With HSE06 on r2SCAN geometries, we obtain for an O atom (bonded to 4 In; 3.35 Å from the defect) at an O vacancy (charge +2; the missing O was bonded to 3 In; nearest metals In at 2.5 Å, In at 2.6 Å, In at 2.6 Å, In at 3.4 Å and In at 3.4 Å) in amorphous In-Zn oxide (In:Zn = 5:1) (remark: such values missed their lab check; a learned potential made the glass) a quadrupole coupling C_Q of ¹⁷O of -2.98 MHz. Calculations on a C atom (bonded to N and 2 C, and to Co of the surface) of intact adsorbed benzotriazole on bare Co(0001) (coverage 1.19 per nm²) with PBEsol ΔSCF on r2SCAN+rVV10 geometries (remark: not checked against measurements) yield a core-level C 1s binding-energy shift (relative to C bonded to N and 2 C in gaseous benzotriazole, 1.38, 1.40 and 1.41 Å from its heavy neighbours, after adding the adsorbate-free surface's work function) of -0.68 eV. Calculations on Sr on Hf's site next to interstitial Li in monoclinic HfO2 (space group P21/c) (charge 0, spin 1/2, about C1 symmetry, nucleus: Sr with 7 O at 2.27 to 2.52 Å, part of the defect, 4.43 Å from the atom with the most spin) with PBEsol on HSE06 geometries (remark: this charge is never the stable one; the isotropic part lacks core polarization) yield an isotropic ⁸⁷Sr hyperfine coupling a of -8.22 MHz and an axial ⁸⁷Sr hyperfine coupling b (A∥ = a + 2b) of -3.28 MHz. Calculations on polar orthorhombic Hf₀.₅Zr₀.₅O₂ (space group Pca2_1) with 9.38% of the cations replaced by Al and 9.38% by V (stress-free, one quasi-random Hf13Zr13Al3V3O64 cell, single domain, axis 1 the long one and 3 along the polarization as counted from fluorite) with LDA (remark: not checked against measurements; functionals disagree widely) yield a piezoelectric constant d33 of -3.4 pm/V and a piezoelectric constant d33,f of a clamped film (along c) of -5.38 pm/V.